Task: estimate the MACE-MPA-0 (machine-learned potential) result for NbPtSiP (P4/nmm).
Answer: average volume per atom 15 Å³ per atom